First-principles data

BaY₂S₄ (space group #62) by r²SCAN => average volume per atom 25.8 Å3/atom